At the AM05 level, rhombohedral Hf$_{2}$Nb$_{5}$ [R$\bar{3}$m] shows a density of states within about 0.2 eV of the Fermi level of 1.528 states/eV per atom.
According to LDA, tetragonal MgAg$_{2}$GeS$_{4}$ [I$\bar{4}$2m] has a bulk modulus of 70 GPa.
At the PBEsol level, tetragonal NaLiAg$_{2}$HfS$_{4}$ [P$\bar{4}$2m] (-2% (001) biaxial strain) shows a static permittivity of 7.
According to PET-MAD-S 1.6 (machine-learned potential), monoclinic Ba$_{4}$SrAu$_{2}$S$_{7}$O [Cm] (ε$_{biax}$ = +3% in the (100) plane, all other strains zero) has a lowest optical phonon at the zone centre (negative if imaginary) of 40.14 cm⁻¹.
According to optPBE-vdW, tetragonal cadmium diarsenide (CdAs$_{2}$) [I4$_{1}$22] (-3% (110) biaxial strain) has an energy relative to the unstrained cell of 14.64 meV/atom and a mean in-plane stress, positive in tension of -2.980 GPa.
According to HSE06, Cd5ZnSeS3Te2 [Cm] (-3% biaxial strain in the (010) plane) (remark: without LO-TO splitting) has a top optical phonon of 303 cm-1.
According to PBEsol, cubic Hf$_{4}$C [Pm$\bar{3}$m] has an energy of formation of -0.3 eV/atom.
At the PBEsol level, cubic LaYInZn [F$\bar{4}$3m] shows a density of states within about 0.2 eV of the Fermi level of 0.912 states/eV per atom and a mean Fermi velocity of 2.533 10⁵ m/s.
At the HSE06 level, CaCuTeF [P4/nmm] (+0.75% biaxial strain in the (001) plane) shows a volume of 19 Å³/atom.
At the PBEsol level, Ga3AlN3As [Pm] (-1.2% biaxial strain in the (001) plane) (remark: without LO-TO splitting) shows a top optical phonon of 636 cm-1.
At the LDA level, NiRhF6 [R-3] (-1.2% biaxial strain in the (0001) plane) shows a density of states within about 0.2 eV of the Fermi level of 0.881 states/eV per atom, a spin polarisation near the Fermi level of -32.64 % and a largest spin moment on one atom of 1.625 μB.
At the SG4 level, orthorhombic ScTaN$_{2}$O [Ima2] shows a hole mass (harmonic mean over directions) of 0.388 m_e.